rVV10 predicts that the In_Sn defect in alpha-SnO (P4/nmm) (1 in 16) has an energy of substitution of 0.5 eV.

HSE predicts that InGaMgO₄(112̄0) (R3m) (8.4 Å film) has an electron affinity of 3.6 eV.

EAM (force field) predicts that W₂Mo₅ (C2/m) (remark: without LO-TO splitting) has a top zone-centre optical mode of 274 cm^-1.

MACE-MPA-0 (machine-learned potential) predicts that W₃Ti₂SiC₆ (P6̄2m) has an E_f of -0.1 eV/atom.